Computed values

Task: estimate the r²SCAN result for a free-standing 0.97 nm thick (010) film of HfSi$_2$ in Cmcm (6 atomic layers, Si termination top and bottom, bulk-truncated d$_{12}$(Si–Hf) = 2.10 Å) (remark: this method missed its lab check on elements' work functions).
Answer: work function 5.38 eV

Q: What does PBEsol on rescaled r2SCAN geometries give for a free-standing 0.77 nm thick (0001) film of Al$_3$Ir in P6$_3$/mmc (6-layer slab, Al-terminated on both sides, surface layer 1.32 Å above the next Al/Ir layer before relaxation) (remark: this method missed its lab check on elements' work functions)?
A: The work function is 3.65 eV.